crystal & space group & theory & formation enthalpy [eV atom⁻¹] \\
\hline
PdAsSe3 & P2_1/m, monoclinic & r²SCAN+rVV10 & -0.19 \\
RbHg2O2 & P-1, triclinic & DFT (r2SCAN) & -0.70 \\
Pd15Zn4Sb & P4/mmm, tetragonal & DFT (r2SCAN) & -0.33 \\
CmAt2 & R3m, rhombohedral & r²SCAN+rVV10 & -1.16 \\
SrPdCuIn & R3m & DFT (r2SCAN) & -0.46 \\
cesium tetraiodogallate & I-4, tetragonal & r²SCAN+rVV10 & -1.04 \\
TmAu4 & I4/m, tetragonal & DFT (r2SCAN) & -0.66 \\
C14H24Cl12MnN8Nb6 & Fm-3m, cubic & r²SCAN+rVV10 & -0.50 \\
SrCa5Po6 & C2/m, monoclinic & r²SCAN+rVV10 & -1.65 \\
Tl3Fe2I8 & P1, triclinic & r²SCAN+U+rVV10 & -0.48 \\
Ti4Mn3Ir & Pmmm, orthorhombic & DFT (r2SCAN) & -0.39 \\
Mo2O2(PO4)(P2O7) & P-1, triclinic & r²SCAN+U & -2.21 \\
FeV2(PO4)3 & P-1, triclinic & r²SCAN+U & -2.43 \\
MnCo3Si4 & R3, rhombohedral & DFT (r2SCAN) & -0.41 \\
Na3InP2 & P21/c & DFT (r2SCAN) & -0.54 \\
K4Y3BiSe8 & R-3m, rhombohedral & r²SCAN+rVV10 & -1.78 \\
YSe2Cl2 & C2/m, monoclinic & r²SCAN+rVV10 & -1.74 \\
Y6AsTe3S2 & C2/m, monoclinic & r²SCAN+rVV10 & -1.89 \\
Pb2SnF8 & C2/m, monoclinic & DFT (r2SCAN) & -2.66 \\
K2PaSb2Se6 & C2/m, monoclinic & r²SCAN+rVV10 & -1.02 \\
Tl2CuBr4 & P4/mmm, tetragonal & r²SCAN+U+rVV10 & -0.70 \\
LaCu2Ga & R-3m, rhombohedral & DFT (r2SCAN) & -0.35 \\
SrZnGa & C2/m, monoclinic & DFT (r2SCAN) & -0.42 \\
Rh3Cu5 & Cmmm, orthorhombic & DFT (r2SCAN) & 0.08 \\